[rev-vdW-DF2] AlCl2I* → AlClI* + Cl* on Al/Ni-terminated NiAl(110) (remark: this method puts whole depositions too far uphill; a pose with a barely broken bond is lower): reaction energy relative to isolated adsorbed species, without coadsorbate interactions = 0.27 eV
[r2SCAN+rVV10//rev-vdW-DF2] reaction Ru(cyclo[C(CH(CH3)2)CHCHC(CH2)CHCH])(tmm)* → Ru(tmm)* + cyclo[C(CH(CH3)2)CHCHC(CH2)CHCH]* on Ru(0001), tmm: trimethylenemethane (remark: this method puts whole depositions too far uphill): reaction energy relative to isolated adsorbed species, without coadsorbate interactions = -0.30 eV
[HSE06-D3(BJ)//r2SCAN+rVV10] dried amorphous SiO2, with strained, exposed Si and 1.4 free OH per nm², reaction O-H* + SiMe3(NMe2) → O-SiMe3* + HNMe2 (first ligand exchange), periodic surface cell, 1.45 nm² (remark: not checked against measurements; one patch of a glass that a learned potential made): energy of the separated products relative to the separated reactants = -1.11 eV, energy of the adsorbed products relative to the separated reactants, before desorption = -1.60 eV, desorption energy of the gaseous product = 0.49 eV
[RPBE//rev-vdW-DF2] the reaction CHC(O)CC(C)O* + O* → CC(O)CC(C)O* + OH* on Mo(321) (remark: not checked against measurements): reaction energy relative to isolated adsorbed species, without coadsorbate interactions = 0.70 eV
[r2SCAN+rVV10] clean InN(11-20), reaction Ga (adatom) + In (top layer) → Ga (top layer) + In (adatom) (an adatom's exchange into the top layer), 1.40 nm² cell (remark: not checked against measurements): reaction energy = -1.12 eV, reaction energy to the product, at the best site found = -1.21 eV
[r2SCAN+rVV10] bare Si(100), with buckled dimers (p(2×2)), etch step (*Si)2(*SiI)SiI → (*Si)2SiI2 + *Si (I moving from its neighbour; once the site has reacted with 1 I2), 1.18 nm² cell (remark: not checked against measurements; other bonds change too): reaction energy (to the product, at the best site found) = 2.53 eV
[r2SCAN+rVV10] amorphous MgSiO3 network, reaction Si-O + H2O → Si-OH + H-O of one molecule with one Si-O bond, site-averaged over 3 representative bonds (remark: this method missed its lab check on reaction energies; a learned potential made the glass; the search is unsure in glasses with a metal; at some sites the attacked bond doesn't fully break): overall reaction energy from the free gas molecule and guest-free glass to the product (negative if downhill) = 0.64 eV
[r2SCAN+rVV10//rev-vdW-DF2] reaction Ni(acac)* → Ni* + acac* on Si-terminated NiSi2(111), acac: acetylacetonate (remark: this method puts whole depositions too far uphill): reaction energy relative to isolated adsorbed species, without coadsorbate interactions = 0.12 eV
[optB88-vdW//rev-vdW-DF2] the reaction Cu(dmap)2* → Cu(CH3N(CH3)CH2C(CH3)O)(dmap)* + H* on Cu(111), dmap: 1-dimethylamino-2-propoxide (remark: this method puts whole depositions too far uphill): reaction energy relative to isolated adsorbed species, without coadsorbate interactions = 0.21 eV
[RPBE//rev-vdW-DF2] CH3N* → CH2N* + H* on Al/Ir-terminated IrAl(110) (remark: not checked against measurements): reaction energy relative to isolated adsorbed species, without coadsorbate interactions = -0.16 eV
[rev-vdW-DF2] CH3OH* → CH3O* + H* on the Si-terminated NbSi2(10-12) surface (remark: not checked against measurements): reaction energy relative to isolated adsorbed species, without coadsorbate interactions = -1.30 eV
[RPBE//rev-vdW-DF2] dissociation of Si3H8* into SiH3SiH2SiH2* and H* on the Si-terminated TiSi(210) surface (lattice parameters b < c < a) (remark: not checked against measurements; an adsorbate has partly split): reaction energy relative to isolated adsorbed species, without coadsorbate interactions = -0.23 eV
[optB88-vdW//rev-vdW-DF2] the reaction Al(C2H5)3I* + ScI2* → Al(C2H5)2I* + Sc(C2H5)I2* on Al/Sc-terminated Al3Sc(111) (remark: this method puts whole depositions too far uphill; an adsorbate has partly split): reaction energy relative to isolated adsorbed species, without coadsorbate interactions = -0.81 eV
[RPBE//rev-vdW-DF2] reaction Mo(N(CH3)2)(NH)* + H* → Mo(NH)* + HN(CH3)2* on Mo/N-terminated β-Mo2N(001) (remark: this method puts whole depositions too far uphill; the program warned about an electronic state): reaction energy relative to isolated adsorbed species, without coadsorbate interactions = 1.02 eV
[RPBE//rev-vdW-DF2] the reaction cyclo[C(CH2CH3)(SiCl2)CHCHCHCH]* → (EtCp)* + SiCl2* on Ni-terminated δ-Ni2Si(100) (axes b < a < c) (remark: not checked against measurements): reaction energy relative to isolated adsorbed species, without coadsorbate interactions = -0.15 eV
[rev-vdW-DF2//r2SCAN+rVV10] (111) surface of gold carrying 0.9 Br per nm² on the terrace, etch step *AuBr + *Br → AuBr2(g) (the Au is an adatom, and takes Br from the terrace), 1.16 nm^2 surface supercell (remark: not checked against measurements): ΔEr for forming the adsorbed products, before they desorb = -0.36 eV
[r2SCAN+rVV10//rev-vdW-DF2] C2H5* ⟶ CH3CH* + H* dissociation on the mixed Ru/Si-terminated (110) facet of RuSi (CsCl type) (remark: not checked against measurements): reaction energy relative to isolated adsorbed species, without coadsorbate interactions = 0.33 eV
[rev-vdW-DF2] splitting of chemisorbed SiHCl3 into adsorbed SiHCl2 and a chlorine adatom on Si-terminated MoSi2(112) with the tetragonal structure (remark: not checked against measurements): reaction energy relative to isolated adsorbed species, without coadsorbate interactions = -1.30 eV
[optB88-vdW//rev-vdW-DF2] breakup of surface-bound SiClF3 into surface-bound SiF3 and Cl fragments on (021)-oriented, Si-terminated C49 TiSi2 (crystal axes chosen so that a < c < b) (remark: not checked against measurements): reaction energy relative to isolated adsorbed species, without coadsorbate interactions = -1.03 eV
[r2SCAN+rVV10] W(110) (clean surface), reaction C2H5O* → C2H5* + O* at a full inhibitor layer of ethanol (bound by EtOH → C2H5O* + ½ H2; 6.7 per nm²), simulation cell cross-section 1.48 nm² (remark: this method missed its lab check on layers' densities and losses; the products may lie far above their lowest places): ΔE_rxn (adsorbed products) = -1.39 eV
[r2SCAN+rVV10//rev-vdW-DF2] reaction Ir(MeCp)(chd)* → Ir(MeCp)* + chd* on Ir(211), chd: 1,3-cyclohexadiene (remark: this method puts whole depositions too far uphill): reaction energy relative to isolated adsorbed species, without coadsorbate interactions = -1.60 eV
[RPBE//rev-vdW-DF2] Co(PF3)3* → Co(PF3)2* + PF3* on Co/Si-terminated CoSi(100) (remark: this method puts whole depositions too far uphill; a bond is so stretched that an adsorbate may be little more than its pieces): reaction energy relative to isolated adsorbed species, without coadsorbate interactions = -1.40 eV
[rev-vdW-DF2] surface reaction CH3N(C)CHC_ads → CH3NC_ads + CHC_ads over Co(0001) (remark: not checked against measurements): reaction energy relative to isolated adsorbed species, without coadsorbate interactions = 0.06 eV
[ωB97M-V//r2SCAN+rVV10] a-Si3N4 with an areal density of 4.3 per nm² for NH2 and 4.3 per nm² for NH, reaction Ru(tmm)(CO)3 → Ru(tmm)(CO)2* + CO (Ru(tmm)(CO)3 = tricarbonyl(trimethylenemethane)ruthenium) at a full inhibitor layer of hexafluoroacetylacetone (enol) (bound by Hhfac + NH2* → C5HO2F6* + NH3; 1.7 per nm²), less one molecule per cell,, simulation cell cross-section 1.16 nm² (remark: not checked against measurements; its edge-sharing tetrahedra may be unusually reactive; one patch of a glass that a learned potential made; the slab has a lower form): reaction energy from the separated reactants to the adsorbed products = 0.21 eV, reaction energy between isolated reactants and isolated products = 0.46 eV
[r2SCAN+rVV10//rev-vdW-DF2] chlorine transfer from adsorbed Ta(CH3)Cl to the N-terminated ε-TaN(10-11) surface to form adsorbed Ta(CH3) (remark: this method puts whole depositions too far uphill): reaction energy relative to isolated adsorbed species, without coadsorbate interactions = 0.07 eV
[r2SCAN+rVV10//rev-vdW-DF2] the reaction AlI* + H* → Al* + HI* on Al-terminated Al3Ta(110) (remark: this method puts whole depositions too far uphill; the surface itself rearranges): reaction energy relative to isolated adsorbed species, without coadsorbate interactions = 1.13 eV
[ωB97M-V//r2SCAN+rVV10] hydroxylated monoclinic ZrO2(-111), with 4.5 bridging OH per nm², reaction [C6H6N]* + Ru(tmm)(CO)3 → [C6H6N]Ru(tmm)(CO)2* + CO (Ru(tmm)(CO)3 = tricarbonyl(trimethylenemethane)ruthenium) at a full inhibitor layer of aniline (bound by aniline + OH* → C6H6N* + H2O; 2.3 per nm²), less one molecule per cell,, 1.33 nm² cell (remark: not checked against measurements; the separated products may be too high): reaction energy between isolated reactants and isolated products = 0.49 eV
[optB88-vdW//rev-vdW-DF2] dissociation of adsorbed CH2CH into adsorbed C2H2 and H on Ni(111) (remark: not checked against measurements): reaction energy relative to isolated adsorbed species, without coadsorbate interactions = -0.59 eV
[RPBE//rev-vdW-DF2] the reaction RhCl(CO)2* + H* → Rh(CO)2* + HCl* on Si-terminated MnP-type RhSi(011) (axes b < a < c) (remark: this method puts whole depositions too far uphill): reaction energy relative to isolated adsorbed species, without coadsorbate interactions = 0.39 eV
[RPBE//rev-vdW-DF2] the reaction SiH3SiH2* → SiH3* + SiH2* on Si-terminated TaSi2(10-12) (remark: not checked against measurements): reaction energy relative to isolated adsorbed species, without coadsorbate interactions = -0.31 eV
[rev-vdW-DF2//r2SCAN+rVV10] a-HfO2 (6.7 OH/nm²), reaction [CH3S]* + Hf(NMe2)4 → NMe2* + [CH3S]Hf(NMe2)3 (Hf(NMe2)4 = tetrakis(dimethylamido)hafnium) at a full inhibitor layer of methanethiol (bound by MeSH + OH* → CH3S* + H2O; 3.3 per nm²), simulation cell cross-section 1.19 nm² (remark: not checked against measurements; one patch of a glass that a learned potential made; the separated products may be too high): reaction energy between isolated reactants and isolated products = -0.07 eV
[rev-vdW-DF2 on r2SCAN+rVV10 geometries] H-containing amorphous SiOCN (11 at.% H, simulated as Si40O40N18C10H14), reaction Si-C + H2 → Si-H + H-C of one molecule with one Si-C bond, at one 1.98 Å bond picked for a low transition state, with the attacked Si bonded to 2 O, 1 N and 1 C, and the leaving C to 2 H and 2 Si at angles of 97°, 109° and 140° to the bond (remark: the same calculation in r2SCAN+rVV10 missed its lab check on reaction energies; the glass is a bond-switching model): overall reaction energy from the free gas molecule and guest-free glass to the product (negative if downhill) = -1.56 eV